First-principles data

interstitial C near the interface of Al2O3 on 4H-SiC(0001), 0.5 Å into the amorphous Al2O3 from interface 2, the C face, (000-1), of 4H-SiC against Al2O3, bonded to 1 C + 3 Si at charge +2, bonded to 2 Al + 1 C + 1 Si at charge -4 by TASK (remark: one site in one model; includes a wider rearrangement of the stack; its depth differs with its charge; the same calculation in HSE06 missed its lab check) => +2/0 CTL referenced to the 4H-SiC VBM 0.49 eV